SnGe2SiO8 (space group P-1) by MACE-MPA-0 (machine-learned potential) → G_Hill 128.7 GPa, E_Hill 321.3 GPa
LiGaSSe (space group P3m1, #156), neutral V_{S}, relative to the pure elements, supercell of 36 atoms by GGA-PBEsol (remark: doubtful: it includes the strain energy of another functional's geometry) → formation enthalpy 2.34 eV